Mn2GaSi (P4/mmm) by optPBE-vdW → frequency of the lowest Γ-point optical mode (negative values denote imaginary frequencies) 119.6 cm⁻¹
WRu2Ni (P4/mmm) by DFT (LDA) → frequency of the lowest Γ-point optical mode (negative values denote imaginary frequencies) 130.2 cm⁻¹
Li2Ga2SSe3 (#5) by DFT (r2SCAN) → frequency of the lowest Γ-point optical mode (negative values denote imaginary frequencies) 82.13 cm⁻¹, mean electronic dielectric constant ε∞ 5.154, directionally averaged long-wavelength refractive index 2.270
CuSn2 (Fm-3m) by DFT (PBEsol) → frequency of the lowest Γ-point optical mode (negative values denote imaginary frequencies) 116.5 cm⁻¹
scandium gallium nitride Sc5GaN6 (#47) by DFT (PBEsol) → frequency of the lowest Γ-point optical mode (negative values denote imaginary frequencies) 87.87 cm⁻¹
beryllium zinc cadmium telluride BeZn2CdTe4 (#6) by DFT (PBEsol) → frequency of the lowest Γ-point optical mode (negative values denote imaginary frequencies) 40.65 cm⁻¹
Sc2PbZrO6 (R3) by SevenNet-0 (machine-learned potential) → frequency of the lowest Γ-point optical mode (negative values denote imaginary frequencies) 79.85 cm⁻¹
Rb2CsKAg4Se4 (#12), using the Rb2CsKAg4Te4 cell parameters by PET-OMat-S (machine-learned potential) → frequency of the lowest Γ-point optical mode (negative values denote imaginary frequencies) 26.03 cm⁻¹
lithium barium iodide Li2BaI4 (#12) by hybrid DFT (HSE06) → frequency of the lowest Γ-point optical mode (negative values denote imaginary frequencies) 23.55 cm⁻¹
intermetallic CoNi2Ga (#123), ε_[001] = -2%, uniaxial by DFT (PBEsol) → frequency of the lowest Γ-point optical mode (negative values denote imaginary frequencies) 171.3 cm⁻¹
intermetallic Zr2CuSn (#123) by DFT (PBEsol) → frequency of the lowest Γ-point optical mode (negative values denote imaginary frequencies) 86.46 cm⁻¹
calcium indium oxide CaIn2O4 (#227) by DFT (r2SCAN) → frequency of the lowest Γ-point optical mode (negative values denote imaginary frequencies) 94.35 cm⁻¹, mean electronic dielectric constant ε∞ 3.715, directionally averaged long-wavelength refractive index 1.927, linear birefringence (e-ray index minus o-ray index) 0.000
YFBr2 (#194) by r²SCAN+D3(BJ) → frequency of the lowest Γ-point optical mode (negative values denote imaginary frequencies) 18.24 cm⁻¹
LaBiO2Se (#11), ε_[001] = +1.5%, uniaxial by DFT (r2SCAN) → frequency of the lowest Γ-point optical mode (negative values denote imaginary frequencies) 60.28 cm⁻¹, mean electronic dielectric constant ε∞ 6.519, directionally averaged long-wavelength refractive index 2.553
intermetallic ScPtPdIn (#216), -3.6% (111) biaxial strain, out-of-plane dimension fixed by hybrid DFT (HSE06) → frequency of the lowest Γ-point optical mode (negative values denote imaginary frequencies) 92.56 cm⁻¹
potassium zinc indium selenide KZn2InSe4 (#23) by PET-OMat-S+D3(BJ) (machine-learned potential) → frequency of the lowest Γ-point optical mode (negative values denote imaginary frequencies) -55.15 cm⁻¹
SrZrPt2 (P4/mmm) by DFT (r2SCAN) → frequency of the lowest Γ-point optical mode (negative values denote imaginary frequencies) 70.15 cm⁻¹
MgZn3S4 (P3m1) by hybrid DFT (HSE06) → frequency of the lowest Γ-point optical mode (negative values denote imaginary frequencies) 53.79 cm⁻¹
lutetium gold telluride LuAuTe2 (#166) by PET-OMat-S (machine-learned potential) → frequency of the lowest Γ-point optical mode (negative values denote imaginary frequencies) 41.58 cm⁻¹
intermetallic HfTaCu (#123) by hybrid DFT (HSE06) → frequency of the lowest Γ-point optical mode (negative values denote imaginary frequencies) 68.37 cm⁻¹
gallium aluminum antimonide Ga2Al3Sb5 (#119) by DFT (r2SCAN) → frequency of the lowest Γ-point optical mode (negative values denote imaginary frequencies) 48.28 cm⁻¹, Tr(κL)/3 at room temperature 36.82 W/mK, phonon thermal conductivity κph in the plane normal to c at room temperature 41.47 W/mK, orientation-averaged phonon thermal conductivity at room temperature for isotopically pure material 37.57 W/mK
BeZn2STe2 (#186) by DFT (r2SCAN) → frequency of the lowest Γ-point optical mode (negative values denote imaginary frequencies) 30.76 cm⁻¹, Tr(κL)/3 at room temperature 10.06 W/mK, phonon thermal conductivity κph in the plane normal to c at room temperature 11.21 W/mK, lattice thermal conductivity parallel to c (300 K) 7.750 W/mK, orientation-averaged phonon thermal conductivity at room temperature for isotopically pure material 10.46 W/mK
calcium fluoride CaF2 (#136) by DFT (PBEsol) → frequency of the lowest Γ-point optical mode (negative values denote imaginary frequencies) 49.20 cm⁻¹, Tr(κL)/3 at room temperature 8.439 W/mK, phonon thermal conductivity κph in the plane normal to c at room temperature 6.954 W/mK, lattice thermal conductivity parallel to c (300 K) 11.41 W/mK, orientation-averaged phonon thermal conductivity at room temperature for isotopically pure material 8.467 W/mK; vs lab value: CaF2 (cubic, Fm-3m): thermal conductivity = 10 W/(m K); CaF2 (phase not stated): thermal conductivity = 9.7 W/(m K) (298 K, undoped)
tantalum carbide Ta3C2 (#167) by PET-OMAD-S (machine-learned potential) → frequency of the lowest Γ-point optical mode (negative values denote imaginary frequencies) 135.0 cm⁻¹